formula & space group & method & shear elastic modulus [GPa] & Young modulus [GPa] \\
\hline
cubic Li2 Ni1 Sb2 Zn1 & F-43m & r2SCAN & 32 & 83 \\
orthorhombic Mo1 Ta1 Te4 & Pmn2_1 & r²SCAN+D4 & 22 & 57 \\
monoclinic Ga11 In12 P23 Si2 & Pm & r2SCAN & 43 & 108 \\
hexagonal Mo1 S2 Se2 W1 & P-6m2 & r²SCAN+rVV10 & 39 & 95 \\
Lu3Ni2 & C2/m & r2SCAN & 30 & 78 \\
orthorhombic Al7 Cr7 Ge1 O48 Sb8 Tl1 & Cmm2 & r²SCAN+U & 111 & 288 \\
rhombohedral Al1 O2 Pt1 & R-3m & LDA & 125 & 321 \\
orthorhombic Ge1 Hf1 Mn1 & Pnma & r2SCAN & 88 & 216 \\
trigonal Ra2 S1 & P-3m1 & r²SCAN+D4 & 6 & 16 \\
CoAl3O6 & R3 & r²SCAN+U & 165 & 408 \\
Heusler Rh2MnSn & - & r2SCAN & 69 & 185 \\
tetragonal Cd1 Mg4 Te5 & I-4 & r²SCAN+rVV10 & 13 & 36 \\
monoclinic Be4 Hf10 Hg1 Si8 Ta2 Te4 & P2/m & r²SCAN+rVV10 & 42 & 98 \\
orthorhombic Ni2 Sc3 Zr3 & Amm2 & r2SCAN & 32 & 86 \\
monoclinic Cu3 P8 Zr6 & Pm & r2SCAN & 70 & 177 \\
monoclinic Ca5 F2 O8 Si2 & P2_1/c & r2SCAN & 45 & 116 \\
trigonal N3 Ti4 Zn2 & P-3m1 & r2SCAN & 96 & 243 \\
rhombohedral C4 In3 Ta6 & R-3m & r2SCAN & 76 & 197 \\
La2O3 & R-3c & r2SCAN & 42 & 110 \\
hexagonal Al1 Hf2 Re3 & P6_3/mmc & r2SCAN & 110 & 287 \\
rhombohedral Co6 O7 & R-3m & r²SCAN+U+rVV10 & 65 & 166 \\
tetragonal Ca1 Li4 O1 & P4/nmm & r2SCAN & 17 & 42 \\
NaLa2Lu3 & P-3m1 & PBEsol & 16 & 41 \\
norbergite-type Al3BO6 & - & r2SCAN & 149 & 368 \\
cubic C16 Nb15 W1 & Im-3m & r2SCAN & 215 & 526 \\
Sc2Ta2W3Re2 & I4/mmm & r2SCAN & 96 & 240 \\
orthorhombic Gd3 O6 Sc1 & Cmc2_1 & r2SCAN & 61 & 160 \\
NaMn5Ir4As & P4/nmm & r2SCAN & 78 & 189 \\
trigonal Ba3 Ga3 Ge2 Nb1 O14 & P321 & PBEsol & 42 & 110 \\
GdIn31O48 & P2 & r2SCAN & 63 & 169 \\
orthorhombic Ir4 Lu3 Si4 & Immm & LDA & 94 & 244 \\
Ni6RuPt5 & Pmmm & r2SCAN & 95 & 250 \\